formula & case & theory & ⟨d⟩ of the stretching bonds [Å] & Cartesian spring constant between the bonded atoms along the internuclear axis [eV/Å²] & H···O hydrogen-bond length [Å] \\
\hline
α-cristobalite SiO2(101) with 4.9 single silanols per nm² & band of the O-H stretch of hydrogen-bonded OH bonded to Si (one mode per cell) at the reacting site before the step Hf-O-H* + Hf(NMe2)4 → Hf-O-Hf(NMe2)3* + HNMe2 (earlier: HfCl4 binds at O-H and loses Cl as HCl, then H2O replaces the grafted group's Cl with OH, releasing HCl (three times)), 1.6 nm² cell & r2SCAN+rVV10 & 0.982 & 39.9 & 1.77 \\